Computed values

Crystal, Space group, System, Method, Result
Ga5Al3TeSe7, P3m1, "-2.25% biaxial strain in the (0001) plane, other dimensions held", SCAN, hole effective mass m_h* harmonically averaged over directions 0.255 m0
Pb2HgTe3, Immm, -, DFT-PBEsol, density of states N(E) averaged over approximately E_F ± 0.2 eV 0.313 states/eV per atom